Computed values

compound & symmetry & functional & remark & calculated Eg [eV] \\
\hline
CeSnAsN & R3̄m, #166 & HSE06 & - & 0.6 \\
HoHS & P6̄m2, #187 & r²SCAN & 4f levels left out & 2.1 \\
PdAu2Zn & P4/mmm & HSE06 & - & 0.0 \\
LiSc₂RuO₆ & P2₁/c, #14 & HSE06 & - & 2.6 \\